{"compound": "rhombohedral Hf2LuCo9", "space_group": "R-3m, rhombohedral", "method": "r2SCAN", "net magnetization [μB per atom]": 0.95}
{"compound": "rock-salt CoO", "space_group": "Fm-3m", "system": "-0.8% biaxial strain in the (110) plane", "method": "HSE06", "remark": "not the ground state", "net magnetization [μB per atom]": 1.50}
{"compound": "cubic TiAuNiGa", "space_group": "F-43m, cubic", "system": "in the TiPdNiGa lattice", "method": "PBEsol", "net magnetization [μB per atom]": 0.00}
{"compound": "tetragonal Fe4PdPtB4", "space_group": "P4/m, tetragonal", "system": "FM state", "method": "PBEsol", "net magnetization [μB per atom]": 0.74}
{"compound": "monoclinic ScTiTa2O8", "space_group": "P2, monoclinic", "system": "in the LuScTa2O8 lattice", "method": "mBEEF", "net magnetization [μB per atom]": 0.08}
{"compound": "cubic Mo4GaTe4Se4", "space_group": "F-43m, cubic", "system": "+1.5% biaxial strain in (001), no Poisson relaxation", "method": "r2SCAN", "net magnetization [μB per atom]": 0.08}
{"compound": "cubic VNiCoGa", "space_group": "F-43m, cubic", "system": "in the VIrCoGa lattice", "method": "N12", "net magnetization [μB per atom]": 0.29}
{"compound": "tetragonal SmIn2O4Cl", "space_group": "P4/mmm, tetragonal", "system": "in the SmBi2O4Cl lattice", "method": "PBEsol", "net magnetization [μB per atom]": 0.61}
{"compound": "orthorhombic CrRu2ZnGa", "space_group": "Pmmn, orthorhombic", "method": "PBEsol", "net magnetization [μB per atom]": 0.22}
{"compound": "Li2MoF6", "space_group": "P312", "system": "-1.5% biaxial strain in the (0001) plane, other dimensions held", "method": "OFR2", "remark": "doubtful: the cell isn't fully relaxed", "net magnetization [μB per atom]": 0.22}
{"compound": "MnFeZrGe2", "space_group": "I-4m2", "system": "+3% biaxial strain in the (110) plane", "method": "MVS", "net magnetization [μB per atom]": 1.12}
{"compound": "tetragonal UPd2Sn2", "space_group": "I4/mmm, tetragonal", "method": "PBEsol", "net magnetization [μB per atom]": 0.00}
{"compound": "tetragonal PdPt4Ni3", "space_group": "I4/mmm, tetragonal", "method": "PBEsol", "net magnetization [μB per atom]": 0.45}
{"compound": "MgMnRu2", "space_group": "R-3m", "system": "+1.5% biaxial strain in the (0001) plane", "method": "HSE06", "net magnetization [μB per atom]": 0.30}
{"compound": "orthorhombic FePtNi", "space_group": "Amm2, orthorhombic", "method": "r2SCAN", "net magnetization [μB per atom]": 1.39}
{"compound": "B2 CoFe", "space_group": "Pm-3m, cubic", "system": "(110) in-plane biaxial strain of +3%", "method": "HSE06", "net magnetization [μB per atom]": 2.50, "experiment": "unstrained CoFe (Pm-3m): saturation moment per atom 2.4 μB (nearly complete atomic order)"}